1. single Ta-for-Nb substitution 0.7 Å under the terminating Si plane of NbSi₂(10-12): rev-vdW-DF2 Ta height above the topmost atoms of the clean surface -0.76 Å, off-centre displacement of the tantalum atom 0.02 Å, shortest Ta–Si distance 2.55 Å, atoms-in-molecules (AIM) charge of tantalum 0.79 e, maximal displacement magnitude among host atoms 0.04 Å
2. Ba2Pd (Pnma), r2SCAN structure, axes b < a < c: r²SCAN + Boltzmann transport with a constant mean free path (remark: this method missed its lab check; so anisotropic that a polycrystal's value can lie far from the mean) Hall carrier density at 295 K from the absolute value of the average Hall coefficient 0.989 ×10²² cm⁻³, Hall mobility at 295 K divided by the mean free path in nm 1.89 cm2/V·s
3. dissociation of adsorbed CHNH₂ into adsorbed CHNH and H on Ir(111): harmonic transition-state theory on r²SCAN+rVV10//rev-vdW-DF2 (remark: the same calculation in rev-vdW-DF2 missed its lab check on barriers) log10(k1/s⁻¹), forward step, T = 200 °C 2.4, log10(k1/s⁻¹), forward step, T = 300 °C 4.3, log10(k1/s⁻¹), forward step, T = 400 °C 5.7, log10 of the reverse rate constant in s⁻¹ at 300 °C, per site at unit coverages 3.1
4. clean Cu(111), tetrakis(tert-butoxo)hafnium adsorbed on a full inhibitor layer of pyridine (bound by pyridine → C5H4N* + ½ H2; 4.7 per nm²), supercell area of 1.48 nm²: transition-state theory on r²SCAN+rVV10 (remark: not checked against measurements; with estimated vibrations) decadic logarithm of the molecular desorption rate constant in s⁻¹ at 150 °C 11.7
5. Si(001)-(2×1) with all other surface sites capped by H, reaction Ge2H6(g) → Ge2H5* + H* (dissociative adsorption) at the two atoms of one dimer (bare Ge and bare Ge), surface supercell of 2.36 nm²: transition-state theory on r²SCAN+rVV10 (remark: this method missed its lab check on barriers) base-10 logarithm of the per-site rate (s⁻¹, per free site) of barrier crossing from the gas at 1 Torr and 400 °C 1.2, base-10 logarithm of the per-site rate (s⁻¹, per free site) of barrier crossing from the gas at 1 Torr and 600 °C 1.3, base-10 logarithm of the per-site rate (s⁻¹, per free site) of barrier crossing from the gas at 1 Torr and 800 °C 1.5, base-10 logarithm of the per-site rate (s⁻¹, per free site) of barrier crossing from the gas at 1 Torr and 1000 °C 1.6, log10 of the rate coefficient in s⁻¹ for crossing the barrier out of the adsorbed state at 400 °C 8.7, log10 of the rate coefficient in s⁻¹ for crossing the barrier out of the adsorbed state at 600 °C 9.5
6. aqueous hydrolysis of the Si-N bond of SiF₃-N(SiH₃)₂ (Si3N4 cluster model) assisted by F⁻, 3 additional explicit water molecules, 1 M etchant, associative mechanism: PBE0-D3(BJ)/SMD//B3LYP-D4 (remark: this method missed its lab check; ωB97M-V's Si-N barriers are far below those from measured etch rates) Gibbs energy of activation at 25 °C taken as the largest increase from the reactants or any preceding minimum on or off the reaction path 63.6 kJ/mol, log10 of the pseudo-first-order Eyring rate constant per bond in s⁻¹ at 25 °C and 1 mol/L etchant 1.6
7. amorphous SiO₂ surface bearing 1.4 free OH groups per square nanometer, etch step (*O)3SiF + HF(g) → (*O)2SiF2 + *OH (HF breaking the Si-O back bond, with a neighbouring group of the surface as the proton's relay), reacting Si: initial d(Si-F) = 1.58 Å, d(Si-O) = 1.62, 1.64, 1.66 Å, 1.62 Å bond broken, 1.45 nm² supercell: RPBE//r²SCAN+rVV10 (remark: r2SCAN+rVV10 missed its lab check on barriers; one patch of a glass that a learned potential made; one site of one small amorphous model; the surface is metastable, as it has a lower form) activation barrier relative to the adsorbed reactants 1.75 eV, ΔETS vs. isolated reactants 1.65 eV, activation energy of the reverse reaction 2.12 eV
8. the gas-phase reaction BHCl2 → BHCl + Cl: a collision-limit estimate on r²SCAN-D4//PBE0-D3(BJ) with Lindemann falloff (remark: not checked against measurements) log10 of the upper-bound first-order rate constant (s⁻¹) at 300 °C under 100 Pa of N₂ -32.5
9. wurtzite GaN with 16.7% Ca and 16.7% Hf on the cation sublattice, σ = 0, single SQS configuration, Ga₃₂Ca₈Hf₈N₄₈: r²SCAN+rVV10 (remark: this method missed its lab check) ε∞ perpendicular to c 5.79, out-of-plane optical dielectric constant (parallel to c) 5.91
10. Rh, interstitial nitrogen, in the energetically most favorable arrangement on its migration route: r2SCAN meta-GGA (remark: the same calculation in PBEsol missed its lab check) triply degenerate eigenvalue of the elastic dipole tensor (> 0 for dilatation of the crystal) 15.0 eV
11. isolated Ne⁰–Rh⁰ atom pair, pair energy minus the sum of the isolated-atom energies, lowest state found: scalar-relativistic MP2 (remark: not checked against measurements; less sure, as one determinant describes the pair poorly) pair potential V(r) at r = 0.9 Å 110.7 eV, pair potential V(r) at r = 1.6 Å 4.599 eV, pair potential V(r) at r = 1.8 Å 1.770 eV
12. AlSb, zinc incorporated on the aluminum sublattice: DD-RSH-CAM (remark: this method missed its lab check) most positive stable charge state 0.00 e, lowest value of q among the stable charge states -1 e
13. amorphous Al₂O₃ surface at a coverage of 7.2 OH per nm², O atom (in CH3O3S; bonded to S, and to Al of the surface) of reacted MeSO3H (split into CH3O3S (on Al) and H (on O)), coverage 0.90 × 10¹⁴ cm⁻²: HSE06 ΔSCF on r²SCAN+rVV10 geometries (remark: not checked against measurements; one small patch, and a learned potential made the glass; the surface is metastable, as it has a lower form; other products may be lower) O 1s XPS chemical shift from O bound to S in gas-phase methanesulfonic acid (MSA) -0.74 eV
14. aqueous Hf(OH)₃-OHf(OH)₃ + H₂SO₄ reaction (Hf–O cleavage, HfO₂ cluster model), reactants plus 3 explicit H2O, preformed etchant complex conc. 1 M, incoming group attaches to the metal first: PBE0-D3(BJ)/SMD//B3LYP-D4 (remark: this method missed its lab check; in ωB97M-V/SMD it lies below a neighboring minimum, so is no barrier from that side; includes the metal's uptake of water; the metal may hold too few waters; forms with a further bridge, which can be much lower, were left out) Gibbs free energy change from the isolated reactants to the second transition state (hydrogen transfer) at 25 °C -115.7 kJ/mol
15. 4H-SiC (P6₃mc), boron incorporated on the silicon sublattice adjacent to boron incorporated on the silicon sublattice, 4H polytype, charge -1, spin 1/2, on the hexagonal site of Si and the hexagonal site of Si, about C1 symmetry, nucleus: C with 4 Si at 1.88 to 1.89 Å, 2.95 Å from the atom with the most spin: HSE06 hybrid DFT A_iso(¹³C) 12.6 MHz, anisotropic ¹³C HFC A_aniso (A∥ = A_iso + 2A_aniso) 3.57 MHz, net unpaired spin inside the atomic Voronoi polyhedron 0.032 electrons, spin-up minus spin-down s occupation in the atom's PAW sphere 0.002 electrons, p-orbital spin population in the atom's PAW sphere 0.018 electrons
16. non-crystalline SiCN hydrogenated to 39 at.% H (cell formula Si₃₆N₂₂C₂₈H₅₄), reaction Si-H + HCl → Si-Cl + H2 of one molecule with one Si-H bond, at one 1.5 Å bond picked for a low product, with the attacked Si bonded to 1 H, 1 N and 2 C, and the leaving H to 1 Si, before the molecule comes: r²SCAN+rVV10 (remark: the glass is a bond-switching model) QTAIM charge of the attacked Si center 2.83 e, Bader effective charge of the departing H atom -0.68 e
17. the first transition state in the aqueous cleavage of the Sc-O bond of Sc(OH)F(H2O)-OSc(OH)2(H2O) (a cluster model of Sc2O3) by HF2⁻, 3 further explicit waters, etchant at 1 mol/L, a path on which the metal first binds the new group; at this point: Sc-F forms: B3LYP-D4/C-PCM length of the Sc–O bond to the leaving group 2.080 Å, imaginary frequency (absolute value) 86 cm^-1, scandium–fluorine separation along the forming bond 3.011 Å, angle of the bond being formed to the leaving-group bond 85 °
18. clean Sb-terminated Si(001)-(2×1), neutral C atom on Si's site, surface supercell of 2.36 nm²: HSE06-D3(BJ)//r²SCAN+rVV10 (remark: r2SCAN+rVV10 missed its lab check; includes a rearrangement of the surface) energy of the atom in the second layer relative to the ninth layer -0.01 eV
19. β-Ga₂O₃ (C2/m) with substitutional W_Ga at a concentration of 1.6×10²¹ cm⁻³ (4.17% of Ga sites), periodically repeated neutral dopants, site with 6 O neighbors and point symmetry m, r2SCAN lattice constants of the pristine host, no SOC: LAK on r²SCAN geometries (remark: the same calculation in HSE06 missed its lab check; dopant states pin the Fermi level, so the carrier count is an estimate) calculated doping-induced change in the separation of the host-like conduction and valence band edges 0.148 eV
20. amorphous oxide with a metal composition of In:Ga:Zn = 5:1:3, O atom (bonded to 3 In and 1 Zn at 1.92 to 2.48 Å), quenched sample no. 2, free of defects: r2SCAN meta-GGA (remark: such values missed their lab check; a learned potential made the glass) ¹⁷O quadrupole coupling constant (C_Q) 2.79 MHz, EFG asymmetry parameter η 0.55
21. amorphous InGaZnO₄ cooled from the melt at 270 K/ps, O atom (bonded to 2 In, 1 Ga and 1 Zn; 3.98 Å from the defect) at interstitial H (charge -1; as H on metal; nearest metals In at 1.8 Å, In at 1.9 Å, In at 2.6 Å, Zn at 3.2 Å and In at 3.6 Å): r2SCAN meta-GGA (remark: such values missed their lab check; a learned potential made the glass; usually not the lowest form at this charge) ¹⁷O quadrupole coupling constant (C_Q) -3.37 MHz, EFG asymmetry parameter η 0.76
22. gas-phase ion-pair formation e⁻ + HfMe4 → HfMe3⁺ + CH3⁻ + e⁻: CCSD(T)//ωB97X-D3(BJ) (remark: not checked against measurements) thermochemical onset at 0 K 9.72 eV
23. P21/c monoclinic phase of ZrO₂ with Mg dopants at 3.12% of cation sites and charge-neutralizing O vacancies at 1.56% of sites, in-plane lattice fixed to the polar phase's (001) plane at +3% biaxial strain, most stable orientation of this phase, one Zr₃₁MgO₆₃ special quasirandom structure: r²SCAN+rVV10 (remark: not checked against measurements) short lattice constant of the pseudocubic cell 5.112 Å, intermediate pseudo-cubic cell parameter 5.210 Å, max(apc, bpc, cpc) 5.419 Å
24. the reaction CH3NH* → CH3N* + H* on W(110): RPBE//rev-vdW-DF2 (remark: not checked against measurements) reaction energy E_rxn, non-interacting separate adsorbates -1.04 eV